First-principles data

formula & symmetry & system & theory & calculated E$_{gap}$ [eV] \\
\hline
carbon diselenide (CSe$_2$) & P4$_2$/mnm & P = 4.5 GPa & HSE06+D3 & 1.89 \\
Al$_4$N$_2$PSb & Cm & - & r²SCAN+rVV10 & 0.00 \\
Hf$_4$N$_4$Nb & I4/m & - & DFT-r2SCAN & 0.00 \\
F$_6$NO$_2$Sb & Cmmm & P = 8 GPa & DD-r²SCANH & 9.53 \\
CrNa$_3$O$_8$ & I$\bar{4}$2m & - & PBEsol+DMFT & 1.83 \\
GeMg$_3$P$_6$Si$_2$ & C2 & - & r²SCANh & 1.36 \\
Ag$_4$In$_3$Ni & P2/m & (100) in-plane biaxial strain of +1% & DFT-PBEsol & 0.00 \\
Ca3SnO5 & I4/mcm & - & DFT-HSE06 & 2.58 \\